Calculated properties

compound	symmetry	system	functional	remark	result
ordered Ge₀.₆₂₅Si₀.₃₇₅	Pm	Mn(Si) defect (site 2 of 3), 1 out of 24	r2SCAN+rVV10	doubtful: the moment doesn't fit the electron count, so bands are partly filled on this k-mesh	theoretical E_gap (HOMO-LUMO) 0.000 eV
Y₆RhZn₅	C2/m	Au(Zn) defect (next to 8 Y and 6 Zn), 1 out of 15	HSE06	-	substitutional energy -0.95 eV
Ir₅CoAl₄	P4/mmm	-	PET-OMat-S (machine-learned potential)	-	lowest ω_opt(Γ) (< 0 if imaginary) 63.01 cm^-1
SrLaCoH6	F-43m	-	LDA	-	density of electronic states g(E) within roughly 0.2 eV on either side of the Fermi level 0.458 states/eV per atom; largest single-site spin moment (m_max) 0.000 μB
Cu₂InMnSe₄	I-42m	Co(Mn) defect, 1 out of 4	LDA	doubtful: it includes the strain energy of another functional's geometry	substitutional energy 0.61 eV
Rh₂Au₃Zn₄	P-3m1	-	r2SCAN	-	density of electronic states g(E) within roughly 0.4 eV on either side of the Fermi level 0.253 states/eV per atom
(110)-oriented V₃W₃N₄ surface	P4mm	6.1 Å slab	r2SCAN	-	average nearest-neighbour interatomic distance 2.012 Å; slab thickness between the outermost nuclei 5.446 Å; shortest interatomic distance 1.872 Å
RuRh2Co2Al5	Cm	(010) surface, 8.2 Å film	r2SCAN+rVV10	-	work function 4.88 eV
Sc6PtTe2	P31m	neutral Te vacancy, 27-atom cell, from the pure elements	SevenNet-l3i5 (machine-learned potential)	-	defect formation energy 3.22 eV
MgMnC2O6	R-3	F substituting for O, 1 in 18	r2SCAN	-	net magnetic moment of the simulation cell (spin only) 14 μB; largest single-site spin moment (m_max) 4.449 μB
Si3Ge2Sn	Cm	(010) surface, 8.0 Å film, hydrogen-capped	LDA	-	theoretical lowest direct band-gap energy E_dir 1.099 eV
ZrO₂ (zirconium oxide)	Pnma	-	HSE06	-	median ħω of optical transitions 10.48 eV
ordered Sn₀.₅Ge₀.₄₃₇₅Si₀.₀₆₂₅	P1	P(Ge) defect (site 6 of 7), 1 out of 14	PBEsol	-	substitutional energy 0.37 eV
ZrPdTe₄	P-3m1	neutral Pd(Te) defect (next to 3 Pd), 24 atoms per supercell	LDA	-	density of electronic states g(E) within roughly 0.4 eV on either side of the Fermi level 0.419 states/eV per atom
Ga4AlAs3Sb2	R3m	(11-20) surface, 8.3 Å film	PBEsol	-	theoretical lowest direct band-gap energy E_dir 1.080 eV
K₃Ba₆BiSb₂O₃	C2/m	-	PBEsol	-	ΔH_f -1.53 eV atom⁻¹
SrAu4Zn6	P-6m2	neutral Zn-on-Au antisite (8-fold site), 33-atom cell	r2SCAN	-	density of electronic states g(E) within roughly 0.4 eV on either side of the Fermi level 0.351 states/eV per atom
γ-titanium monoaluminide	-	Hf(Ti) defect, 1 out of 16	r2SCAN+SOC	-	density of electronic states g(E) within roughly 0.4 eV on either side of the Fermi level 0.813 states/eV per atom
(100)-oriented ordered AgGaS₀.₅Se₁.₅ surface	C2	10.9 Å slab	HSE06	-	theoretical energy gap 2.31 eV
(100)-oriented ordered AlP₀.₂Sb₀.₈ surface	I-4	9.5 Å slab	PBEsol	-	theoretical lowest direct band-gap energy E_dir 0.514 eV
ordered Mg₀.₄Zn₀.₆S₀.₂Se₀.₈	Imm2	-	PBEsol	-	transverse sound velocity v_t of the polycrystalline aggregate 2.288 km s⁻¹; Debye temperature (elastic) 268.4 K
TiCu2	Fd-3m	Pd substituting for Cu, 1 in 16	v2-sregTM	-	density of electronic states g(E) within roughly 0.4 eV on either side of the Fermi level 1.042 states/eV per atom; spin polarization ratio near the Fermi energy 32.23 %; net magnetic moment of the simulation cell (spin only) 13.36 μB; largest single-site spin moment (m_max) 1.072 μB
La₃CuSiS₇	P6₃	Bi(S) defect (site 2 of 3), 1 out of 14	PBEsol	-	substitutional energy 4.17 eV
ordered LaIn₁.₅Al₀.₅	Fmmm	Zr(La) defect (14-fold site), 1 out of 12	HSE06	-	substitutional energy 1.63 eV